First-principles data

ZrBr₄ (space group P2/c) (+3% (001) biaxial strain, out-of-plane dimension fixed) was studied in rev-vdW-DF2 (remark: doubtful), where its hole effective mass (harmonic mean over directions) equals 1.694 m_e.

Ga7AlP8 (space group P-4m2) (+2.4% biaxial strain in the (001) plane, other dimensions held) was studied in r²SCAN+D3(BJ), where its hole effective mass (harmonic mean over directions) equals 0.236 m_e, its E_strain equals 14.23 meV/atom and its average in-plane stress (σxx + σyy)/2 (tensile > 0) equals 4.506 GPa.

Within rev-vdW-DF2, InB₂N₃ (space group Cmcm) (at 4 GPa) (remark: doubtful) is found to have a hole effective mass (harmonic mean over directions) of 0.903 m_e.

Sr4Al2TaNbO12 (space group I4/mmm) was studied in DFT (PBEsol) (remark: doubtful), where its hole effective mass (harmonic mean over directions) equals 1.361 m_e.

Within PBE+U, HfGeO₄ (space group Cmmm) is found to have a hole effective mass (harmonic mean over directions) of 1.733 m_e.

Within DFT (PBE), Sc₄YAlN₆ (space group C2/m) (remark: doubtful: the gap is so narrow that the bands may be inverted) is found to have a hole effective mass (harmonic mean over directions) of 0.388 m_e.

Within LDA+U, ordered Hf₀.₅Zr₀.₅GeO₄ (space group Cm) is found to have a hole effective mass (harmonic mean over directions) of 2.671 m_e.

MoCrO₆ (space group Amm2) ((001) biaxial strain, ε = +2.4%) was studied in DFT (PBEsol), where its hole effective mass (harmonic mean over directions) equals 1.534 m_e, its E_strain equals 8.533 meV/atom and its average in-plane stress (σxx + σyy)/2 (tensile > 0) equals 4.416 GPa.

Within DFT (PBE), LaLuAl₂O₆ (space group Pmma) (Pmma ordered phase, 67% dissimilar pairs) (remark: doubtful) is found to have a hole effective mass (harmonic mean over directions) of 1.465 m_e.

Within DFT (PBEsol), PbCaSb₄O₁₂ (space group P3̄1m) (remark: doubtful) is found to have a hole effective mass (harmonic mean over directions) of 2.815 m_e.

Hf₂TiVO₈ (space group Cm) was studied in r2SCAN meta-GGA (remark: doubtful), where its hole effective mass (harmonic mean over directions) equals 6.754 m_e.

Within r2SCAN meta-GGA, ordered Sc₀.₈In₀.₂N (space group R3̄m) (+1.5% uniaxial strain parallel to [112̄0]) is found to have a hole effective mass (harmonic mean over directions) of 0.410 m_e, an E_strain of 2.721 meV/atom and a stress along the uniaxial loading direction (positive for tension) of 5.295 GPa.

ordered Mg₀.₄Zn₀.₆O (space group R3m) (-3% uniaxial strain parallel to [0001]) was studied in vdW-DF-cx, where its hole effective mass (harmonic mean over directions) equals 0.799 m_e.

ordered KCl₀.₅Br₀.₅ (space group R3̄m) ((0001) biaxial strain, ε = -0.5%) was studied in r²SCAN+D3(BJ) (remark: doubtful), where its hole effective mass (harmonic mean over directions) equals 1.738 m_e.

Within r2SCAN meta-GGA, Sc₄AlGaN₆ (space group C2/m) ((001) biaxial strain, ε = +2.4%) is found to have a hole effective mass (harmonic mean over directions) of 0.448 m_e, an E_strain of 18.99 meV/atom and an average in-plane stress (σxx + σyy)/2 (tensile > 0) of 11.48 GPa.

ordered W₀.₅Mo₀.₅SSe (space group P6̄m2) (uniaxial [11̄00] strain of +1%, laterally clamped) was studied in GFN1-xTB (tight binding) (remark: doubtful: it relaxed to a cell whose proportions differ from the given one's by over 8%), where its hole effective mass (harmonic mean over directions) equals 1.087 m_e, its E_strain equals 0.903 meV/atom and its stress along the uniaxial loading direction (positive for tension) equals 1.591 GPa.

Within DFT (PBEsol), ordered MnS₀.₅Se₀.₅ (space group C2/m) (-0.8% uniaxial strain parallel to [001]) (remark: doubtful: the gap is so narrow that the bands may be inverted) is found to have a hole effective mass (harmonic mean over directions) of 0.192 m_e.

Within PBE+rVV10L, TiSnS₄ (space group P3m1) (at 0.5 GPa) is found to have a hole effective mass (harmonic mean over directions) of 0.698 m_e.

Within DFT (PBE), La₃Sn₂N₃O₄ (space group Immm) is found to have a hole effective mass (harmonic mean over directions) of 2.062 m_e.

ordered Zn₀.₅Cd₀.₅Se₀.₂₅Te₀.₇₅ (space group R3m) was studied in DFT (PBE), where its hole effective mass (harmonic mean over directions) equals 0.173 m_e, its isotropic shear modulus μ (Hill approximation) equals 17.55 GPa, its Hill-averaged Young's modulus equals 46.10 GPa, its C11 equals 67.75 GPa and its C12 equals 28.48 GPa.

Cs₂S₃ (space group Cmc2₁) ([010]–[001] shear strain: +3.6%) was studied in DFT (PBEsol), where its hole effective mass (harmonic mean over directions) equals 2.999 m_e, its E_strain equals 0.882 meV/atom and its σ_shear equals 0.239 GPa.

SnSi7C8 (space group Cm) (+3% shear strain between [001] and [010]) was studied in LAK, where its hole effective mass (harmonic mean over directions) equals 0.720 m_e.

In₃AlGa₂S₃Se₃ (space group Cm) was studied in rVV10, where its hole effective mass (harmonic mean over directions) equals 0.252 m_e.

Within PBE+D3, elpasolite (K₂NaAlF₆) ((111) biaxial strain, ε = +1.5%) (remark: doubtful) is found to have a hole effective mass (harmonic mean over directions) of 4.090 m_e.